## ReV3 (331) (Fm-3m, cubic)
r2SCAN results
electron work function: 4.28 eV